Calculated properties

activated complex through which HfI4 and In(CH3)3 exchange ligands in the gas phase to form Hf(CH3)I3 and In(CH3)2I, step 1 of 2 along the singlet reaction coordinate by ωB97X-D3(BJ) → distance between the In and I atoms that become bonded in the reaction 3.09 Å, In-I MBO (bond formed on reaction) 0.23